DFT results

AlCo<sub>3</sub>Mn<sub>2</sub> [Cmmm, no. 65], (100) in-plane biaxial strain of +0.75% by PBEsol → magnetization M 1.34 Bohr magnetons per atom